Computed values

r²SCAN run on Ni4N [Pm-3m] finished: calculated density = 8.16 g cm⁻³, signed distance to the hull of all other phases (positive above) = 90 meV/atom, density of states at the Fermi level = 0.89 per eV per atom
r2SCAN+rVV10 run on monoclinic In₂SbTe₂ [Cm, #8] finished: calculated density = 5.51 g cm⁻³, signed distance to the hull of all other phases (positive above) = 68 meV/atom, atomization energy per atom = 2.90 eV atom⁻¹
r2SCAN+rVV10 run on Pd2SeS [Ama2] finished: calculated density = 7.27 g cm⁻³, signed distance to the hull of all other phases (positive above) = 3 meV/atom, atomization energy per atom = 4.09 eV atom⁻¹
r2SCAN+rVV10 run on monoclinic NiMo₃Te₃ (nickel molybdenum telluride) [C2/m, #12] finished: calculated density = 7.85 g cm⁻³, atomization energy per atom = 4.47 eV atom⁻¹, density of states at the Fermi level = 0.057 per eV per atom
GGA-PBEsol run on orthorhombic FeNbTe₂ (iron niobium telluride) [Pmna, #53] finished: calculated density = 7.53 g cm⁻³, signed distance to the hull of all other phases (positive above) = 25 meV/atom, density of states at the Fermi level = 0.65 per eV per atom
r²SCAN run on orthorhombic InGe₃N₅ [Pca2₁, #29] finished: calculated density = 5.68 g cm⁻³, signed distance to the hull of all other phases (positive above) = 57 meV/atom, atomization energy per atom = 4.31 eV atom⁻¹
r2SCAN+U+rVV10 run on triclinic Bi₂FeO₅ (bismuth iron oxide) [P1, #1] finished: calculated density = 8.78 g cm⁻³
r2SCAN+rVV10 run on cubic Pb₅O₄ (lead oxide) [F4̄3m, #216] finished: calculated density = 7.38 g cm⁻³, signed distance to the hull of all other phases (positive above) = 328 meV/atom, atomization energy per atom = 3.79 eV atom⁻¹, density of states at the Fermi level = 0.43 per eV per atom
r²SCAN run on Sc2Be6C4O [R-3m] finished: calculated density = 3.19 g cm⁻³, signed distance to the hull of all other phases (positive above) = -5 meV/atom, atomization energy per atom = 5.80 eV atom⁻¹
r2SCAN+rVV10 run on rhombohedral InGaBiSb (indium gallium bismuth antimonide) [R3m, #160] finished: calculated density = 6.47 g cm⁻³, signed distance to the hull of all other phases (positive above) = 54 meV/atom, atomization energy per atom = 2.82 eV atom⁻¹, density of states at the Fermi level = 0.05 per eV per atom
r²SCAN run on TaMn2AlC2 [P63/mmc] finished: calculated density = 8.29 g cm⁻³, signed distance to the hull of all other phases (positive above) = 79 meV/atom, atomization energy per atom = 5.83 eV atom⁻¹, density of states at the Fermi level = 0.32 per eV per atom
r²SCAN run on Al6Ge [Cmcm] finished: calculated density = 3.16 g cm⁻³, signed distance to the hull of all other phases (positive above) = 38 meV/atom, atomization energy per atom = 3.60 eV atom⁻¹, density of states at the Fermi level = 0.32 per eV per atom